Compound; Space group; Theory; Remark; ΔH_mix relative to InSb (P63mc) and InP (P63mc) [meV atom⁻¹]
In4SbP3; Cm; r²SCANh; doubtful: it includes the strain energy of another functional's geometry; 48.81